Compound; Symmetry; System; Functional; Remark; Result
Si0.5Ge0.5(100)-(2×1), with one Cl on each dimer atom; -; "C atom (bonded to H, N and C; one of 2 alike) of intact adsorbed pyridine, coverage 0.82 per nm²"; r2SCAN on r2SCAN+rVV10 geometries; "one random arrangement of the alloy; a bond of the surface opens; less sure, as electrons probably drifted into a level that the hole pulls down"; "Bader charge on core-ionised C, counting the hole's positive charge -0.70 e; Bader electrons gained by the adsorbate upon core-hole creation (overestimates the charge transfer) 0.43"
TiN(111), with a full layer of O in the places of the next N, and H on one O in three; -; "C atom (in C12H35HfN4; bonded to 3 H and C; one of 4 alike) of reacted Hf(NEtMe)4 (turned into C12H35HfN4 (with H3 from the slab, on O)), coverage 0.62 per nm²"; r2SCAN on r2SCAN+rVV10 geometries; "an idealized termination; other products may be lower; the hole is probably overscreened in this small cell"; "Bader charge on core-ionised C, counting the hole's positive charge -1.17 e; Bader electrons gained by the adsorbate upon core-hole creation (overestimates the charge transfer) 0.60"
clean m-HfO2(-111); -; C atom (bonded to 3 C and Pt) of intact adsorbed Pt(MeCp)Me3, 0.76 nm⁻² coverage; r2SCAN on r2SCAN+rVV10 geometries; -; "ground-state partial charge on C from Bader analysis -0.12 e; Bader charge on core-ionised C, counting the hole's positive charge -1.20 e; Bader electrons gained by the adsorbate upon core-hole creation (overestimates the charge transfer) 0.10"
hydroxyl-terminated hexagonal La2O3(0001) with a surface OH density of 10.0 nm⁻²; -; "C atom (in C8H20N2OTa; bonded to 3 H and C; one of 5 alike) of the adsorbed product of the step O-Ta(NtBu)(NEt2)2* + H2O → O-Ta(NtBu)(NEt2)(OH)* + HNEt2 (earlier: Ta(NtBu)(NEt2)3 binds at O-H and loses NEt2 as HNEt2), 0.83 nm⁻² coverage"; r2SCAN on r2SCAN+rVV10 geometries; "one of several forms of this termination; the surface is metastable, as it has a lower form; the product may have lower forms; a little less sure, as it converged slowly"; "Bader charge on core-ionised C, counting the hole's positive charge -1.11 e; Bader electrons gained by the adsorbate upon core-hole creation (overestimates the charge transfer) 0.11"
clean NiSi(010) (Pnma setting, b the shortest axis); -; "C atom (bonded to N and 3 C; one of 2 alike) of intact adsorbed W(NtBu)2(NMe2)2, 0.44 nm⁻² coverage"; r2SCAN on r2SCAN+rVV10 geometries; "the thin slab distorts; the surface is metastable, as it has a lower form; partly dissociated, with a bond stretched by over 18%"; "ground-state partial charge on C from Bader analysis 0.37 e; Bader charge on core-ionised C, counting the hole's positive charge -0.67 e; Bader electrons gained by the adsorbate upon core-hole creation (overestimates the charge transfer) 0.62; range (max − min) of C 1s shifts over like atoms in the initial-state approximation 0.14 eV"
unpassivated germanium (100) in the p(2×2) tilted-dimer structure; -; C atom (bonded to 2 O and C, and to Ge of the surface) of intact adsorbed CF3COOH, 0.78 nm⁻² coverage; r2SCAN on r2SCAN+rVV10 geometries; -; "ground-state partial charge on C from Bader analysis 0.95 e; Bader charge on core-ionised C, counting the hole's positive charge 0.00 e; Bader electrons gained by the adsorbate upon core-hole creation (overestimates the charge transfer) 0.58"
NH2/NH-terminated β-Si3N4(0001) with 6.0 NH2 nm⁻² and 6.0 NH nm⁻²; -; "C atom (in a molecule with no bond to the surface; bonded to 2 H and 2 C) of intact adsorbed (2,4-dimethylpentadienyl)(ethylcyclopentadienyl)ruthenium, 0.67 nm⁻² coverage"; r2SCAN on r2SCAN+rVV10 geometries; -; "ground-state partial charge on C from Bader analysis 0.09 e; Bader charge on core-ionised C, counting the hole's positive charge -1.07 e; Bader electrons gained by the adsorbate upon core-hole creation (overestimates the charge transfer) 0.05"
0.25 ML O(hcp)/Ru(0001)-(2×2); -; "C atom (bonded to 2 H, C and Zn; C-C 1.53 Å, C-Zn 1.97 Å) of intact adsorbed ZnEt2, 0.57 nm⁻² coverage"; r2SCAN on r2SCAN+rVV10 geometries; at best metastable, as a reacted form is lower; "ground-state partial charge on C from Bader analysis -0.33 e; Bader charge on core-ionised C, counting the hole's positive charge -1.15 e; Bader electrons gained by the adsorbate upon core-hole creation (overestimates the charge transfer) 0.43"
bixbyite-phase Y2O3 (111) surface after fluorination (3.1 × 10¹⁴ bridging F atoms/cm²); -; "C atom (in C5HF6O2; bonded to H and 2 C) of reacted hexafluoroacetylacetone (enol) (split into C5HF6O2 (on Y) and H (on O)), 0.52 nm⁻² coverage"; r2SCAN on r2SCAN+rVV10 geometries; other products may be lower; ground-state partial charge on C from Bader analysis 0.09 e
4H-silicon carbide; P6_3mc; Ga_Si–P_C complex, 4H polytype, charge 0, on the C site with 4 Si at 1.89 Å and the Si site with 4 C at 1.89 to 1.90 Å, atom: C with 3 Si at 1.84 to 1.85 Å and 1 Ga at 1.97 Å, 2.0 Å from the defect; DFT (r2SCAN); -; "ground-state q_Bader(C) -2.53 e; shift in the QTAIM atomic charge of C from its value in the defect-free crystal 0.24 e"
clean AlN(10-10) surface; -; "C atom (in C5H16NSi2; bonded to 3 H and Si; one of 5 alike) of reacted SiMe3(NHSiMe3) (split into C5H16NSi2 (on Al and N) and CH3 (on Al)), 0.59 nm⁻² coverage"; r2SCAN on r2SCAN+rVV10 geometries; other products may be lower; "ground-state partial charge on C from Bader analysis -0.76 e; Bader charge on core-ionised C, counting the hole's positive charge -1.43 e; Bader electrons gained by the adsorbate upon core-hole creation (overestimates the charge transfer) 0.15; range (max − min) of C 1s shifts over like atoms in the initial-state approximation 0.40 eV"
hydroxylated α-Al2O3 (0001) facet with bridge-bonded OH at a surface concentration of 15.3/nm²; -; "C atom (in a molecule with no bond to the surface; bonded to 3 C and Pt) of intact adsorbed Pt(MeCp)Me3, 0.73 nm⁻² coverage"; r2SCAN on r2SCAN+rVV10 geometries; -; "ground-state partial charge on C from Bader analysis -0.11 e; Bader charge on core-ionised C, counting the hole's positive charge -1.20 e; Bader electrons gained by the adsorbate upon core-hole creation (overestimates the charge transfer) 0.06"
pristine cobalt (0001) substrate; -; "C atom (bonded to H, 2 C and Ru; one of 5 alike) of intact adsorbed RuCp2, 1.19 nm⁻² coverage"; r2SCAN on r2SCAN+rVV10 geometries; "partly dissociated, with a bond stretched by over 18%; at best metastable, as a reacted form is lower"; "ground-state partial charge on C from Bader analysis -0.14 e; Bader charge on core-ionised C, counting the hole's positive charge -1.25 e; Bader electrons gained by the adsorbate upon core-hole creation (overestimates the charge transfer) 0.86; range (max − min) of C 1s shifts over like atoms in the initial-state approximation 0.10 eV"
CH3-functionalized α-cristobalite SiO2(101) with 4.9 Si–CH3 sites/nm²; -; "C atom (in CHF2; bonded to H and 2 F, and to C of the surface) of reacted CF2 (turned into CHF2 (with H from the slab, on C)), 0.61 nm⁻² coverage"; r2SCAN on r2SCAN+rVV10 geometries; other products may be lower; "ground-state partial charge on C from Bader analysis 1.13 e; Bader charge on core-ionised C, counting the hole's positive charge 0.17 e; Bader electrons gained by the adsorbate upon core-hole creation (overestimates the charge transfer) 0.65"
pristine iridium (111) substrate; -; "C atom (bonded to 3 H and N; one of 6 alike) of intact adsorbed HfCp(NMe2)3, 0.98 nm⁻² coverage"; r2SCAN on r2SCAN+rVV10 geometries; partly dissociated, with a bond stretched by over 18%; "ground-state partial charge on C from Bader analysis 0.33 e; range (max − min) of C 1s shifts over like atoms in the initial-state approximation 0.34 eV"
bare anatase TiO2(101); -; C atom (bonded to 2 O and C) of intact adsorbed EtCOOH, coverage 0.86 per nm²; r2SCAN on r2SCAN+rVV10 geometries; less sure, as electrons probably drifted into a level that the hole pulls down; "Bader charge on core-ionised C, counting the hole's positive charge 0.51 e; Bader electrons gained by the adsorbate upon core-hole creation (overestimates the charge transfer) 0.23"
amorphous InGaZnO4 with 6.9 OH per nm²; -; "C atom (in C6H18N3Ta; bonded to 3 H and N; one of 6 alike) of the adsorbed product of the step O-H* + O-Ta(NMe2)4* → (O)2Ta(NMe2)3* + HNMe2 (earlier: Ta(NMe2)5 binds at O-H and loses NMe2 as HNMe2), coverage 0.86 per nm²"; r2SCAN on r2SCAN+rVV10 geometries; "one small patch, and a learned potential made the glass; the surface is metastable, as it has a lower form; the product may have lower forms"; "ground-state partial charge on C from Bader analysis 0.32 e; Bader charge on core-ionised C, counting the hole's positive charge -0.75 e; Bader electrons gained by the adsorbate upon core-hole creation (overestimates the charge transfer) 0.17; range (max − min) of C 1s shifts over like atoms in the initial-state approximation 0.42 eV"
bare diamond(100), with symmetric dimers (2×1); -; "surface C atom (bonded to H and 3 C; 0.1 Å above the adsorbate-free surface's top heavy atom) beside reacted EtOH (split into C2H5O (on C) and H (on C)), coverage 0.99 per nm²"; r2SCAN on r2SCAN+rVV10 geometries; other products may be lower; "ground-state partial charge on C from Bader analysis 0.03 e; Bader charge on core-ionised C, counting the hole's positive charge -0.98 e"
pristine copper (100) substrate; -; "C atom (in C2H5; bonded to 3 H and C) of the adsorbed product of the step ZnEt2 → ZnEt* + Et*, 0.99 nm⁻² coverage"; r2SCAN on r2SCAN+rVV10 geometries; the product may have lower forms; "ground-state partial charge on C from Bader analysis 0.01 e; Bader charge on core-ionised C, counting the hole's positive charge -1.11 e; Bader electrons gained by the adsorbate upon core-hole creation (overestimates the charge transfer) 0.51"
clean GaAs(110) surface; -; C atom (bonded to H and 2 O) of intact adsorbed HCOOH, 0.74 nm⁻² coverage; r2SCAN on r2SCAN+rVV10 geometries; less sure, as electrons probably drifted into a level that the hole pulls down; "Bader charge on core-ionised C, counting the hole's positive charge 0.45 e; Bader electrons gained by the adsorbate upon core-hole creation (overestimates the charge transfer) 0.72"
ZnO(0001) (wurtzite, hydroxylated, 5.6 bridging OH/nm²); -; "C atom (bonded to 3 H and C; one of 2 alike) of intact adsorbed iPrOH, 0.92 nm⁻² coverage"; r2SCAN on r2SCAN+rVV10 geometries; "the slab has an unscreened polarization field; at best metastable, as a reacted form is lower; a bond of the surface opens"; "ground-state partial charge on C from Bader analysis 0.00 e; Bader charge on core-ionised C, counting the hole's positive charge -1.09 e; Bader electrons gained by the adsorbate upon core-hole creation (overestimates the charge transfer) 0.11"
bare monoclinic ZrO2(-111); -; "C atom (in CH3Cl2Si; bonded to 3 H and Si) of reacted SiMeCl3 (split into CH3Cl2Si (on O and Zr) and Cl (on Zr)), coverage 0.75 per nm²"; r2SCAN on r2SCAN+rVV10 geometries; other products may be lower; "ground-state partial charge on C from Bader analysis -0.78 e; Bader charge on core-ionised C, counting the hole's positive charge -1.46 e; Bader electrons gained by the adsorbate upon core-hole creation (overestimates the charge transfer) 0.15"
clean C54-TiSi2(001); -; C atom (bonded to H and 2 C, and to Si of the surface) of intact adsorbed RuCp2, 0.64 nm⁻² coverage; r2SCAN on r2SCAN+rVV10 geometries; "the thin slab distorts; the surface is metastable, as it has a lower form; partly dissociated, with a bond stretched by over 18%; a bond of the surface opens"; "ground-state partial charge on C from Bader analysis -0.56 e; Bader charge on core-ionised C, counting the hole's positive charge -1.29 e; Bader electrons gained by the adsorbate upon core-hole creation (overestimates the charge transfer) 0.66"
clean InAs(110) surface; -; "C atom (in CH3; bonded to 3 H, and to In of the surface) of the adsorbed product of the step AlMe3 → AlMe2* + Me*, 0.64 nm⁻² coverage"; r2SCAN on r2SCAN+rVV10 geometries; the product may have lower forms; "ground-state partial charge on C from Bader analysis -0.31 e; Bader charge on core-ionised C, counting the hole's positive charge -1.20 e; Bader electrons gained by the adsorbate upon core-hole creation (overestimates the charge transfer) 0.45"